PET-OMat-S (machine-learned potential) run on CeCoAl₄ in Cmcm (remark: without LO-TO splitting) finished: highest phonon wavenumber at q = 0 (without LO–TO splitting) = 405 cm⁻¹